1. clean TiN(100) versus amorphous SiO2 with a surface OH density of 4.1 per nm², initial uptake of W(CO)6 after the inhibitor (dimethylamino)trimethylsilane (100 Pa; a full layer wherever it stays), precursor pressure of 10 Pa: transition-state theory on r²SCAN+rVV10 (no better than guessing on published processes) (remark: this method missed its lab check on sticking probabilities; first steps on ideal surfaces, not a film's selectivity; one patch of a glass that a learned potential made; the limits are for a further step that takes 1 s or no time; the slab has a lower form; this approach missed its lab check on selectivity; uptake on SiO2 is rough) lower limit of log10 of the uptake rate on TiN(100) over that on SiO2 at 250 °C 19.0, log10 of the TiN(100)/SiO2 uptake rate ratio, upper limit, at 250 °C 21.2